Calculated properties

| compound | space group | case | theory | remark | result |
|---|---|---|---|---|---|
| beta-V2O5 | P21/m, no. 11 | nanosheet, 2-layer stack | PBE+D3(BJ) | doubtful | hole mass (harmonic mean over directions) 3.319 m_e |
| Sn2HfSe6 | C2/m, no. 12 | nanosheet, 2-layer stack | PBE+D3(BJ) | doubtful: the gap is so narrow that the bands may be inverted | hole mass (harmonic mean over directions) 0.268 m_e |
| Ti2Ag4KCs3Te8 | Amm2, no. 38 | - | DFT (PBEsol) | doubtful | hole mass (harmonic mean over directions) 0.425 m_e |
| Zn3Mg2S3Se2 | R3m, no. 160 | - | optB88-vdW | - | hole mass (harmonic mean over directions) 0.410 m_e |
| InY7O12 | Pm, no. 6 | - | DFT (r2SCAN) | - | hole mass (harmonic mean over directions) 1.275 m_e |
| Hf3Si3N8 | Imm2, no. 44 | - | DFT (LDA) | - | hole mass (harmonic mean over directions) 1.897 m_e |
| r-BN | R3m, no. 160 | nanosheet, 1L | TPSS | - | hole mass (harmonic mean over directions) 0.635 m_e |
| β-TiAl2O5 | - | - | DFT (LDA) | - | hole mass (harmonic mean over directions) 1.013 m_e |
| Sn4SeS3 | Pm | sheet, 1 layer | rev-vdW-DF2 | - | hole mass (harmonic mean over directions) 0.248 m_e |
| In3ScO6 | R3, no. 146 | - | WC | doubtful | hole mass (harmonic mean over directions) 2.034 m_e |
| VNbBiTaLi4O12 | R3, no. 146 | - | DFT (PBEsol) | - | hole mass (harmonic mean over directions) 2.040 m_e; shear modulus (Hill average) 63.48 GPa; Young's modulus (Hill average) 160.1 GPa; elastic constant C11 195.8 GPa; elastic constant C12 59.33 GPa; elastic constant C13 66.94 GPa |
| Bi2Sb4Se6Te3 | C2/m, no. 12 | - | PBE+D3(BJ) | doubtful: the gap is so narrow that the bands may be inverted | hole mass (harmonic mean over directions) 0.113 m_e |
| MgCd2In2SiO8 | Cm | - | rSCAN | doubtful | hole mass (harmonic mean over directions) 7.412 m_e |
| WSSe | Imm2 | - | PBE+D3(BJ) | - | hole mass (harmonic mean over directions) 0.746 m_e |
| GaAgBr4 | C2/m, no. 12 | nanosheet, 1L | PBE+D3(BJ) | - | hole mass (harmonic mean over directions) 0.926 m_e |
| GaAlSc2O6 | R3, no. 146 | - | DFT (PBE) | doubtful | hole mass (harmonic mean over directions) 1.325 m_e |
| ordered Sn0.5Ge0.5F2 | C2221, no. 20 | - | GLLB-SC | - | hole mass (harmonic mean over directions) 1.607 m_e |
| ordered Ba0.75Sr0.25Cl2 | Pm-3m, no. 221 | - | DFT (PBEsol) | - | hole mass (harmonic mean over directions) 1.110 m_e; shear modulus (Hill average) 13.42 GPa; Young's modulus (Hill average) 35.65 GPa; highest zone-centre vibration of the computed cell 196.7 cm⁻¹; energy of mixing from SrCl2 and BaCl2 in the Fm-3m structure 4.812 meV/atom; Poisson's ratio (Hill average) 0.329 |
| ordered GeS0.5Se0.5 | Pmc21, no. 26 | nanosheet, 2-layer stack | rev-vdW-DF2 | - | hole mass (harmonic mean over directions) 0.422 m_e |
| GeBi2Te4 | R3m, no. 160 | - | DFT (r2SCAN) | - | hole mass (harmonic mean over directions) 0.384 m_e |
| InGaScAlO6 | R3 | - | DFT (PBE) | doubtful | hole mass (harmonic mean over directions) 1.991 m_e |
| Cs2PbSnICl5 | Pmmm | - | DFT (PBEsol) | - | hole mass (harmonic mean over directions) 0.145 m_e |
| BiSbTe3 | R3m, no. 160 | nanosheet, 1L | DFT (LDA) | - | hole mass (harmonic mean over directions) 0.350 m_e |
| Al4Ga2InYO12 | R3, no. 146 | - | AM05 | doubtful | hole mass (harmonic mean over directions) 2.551 m_e |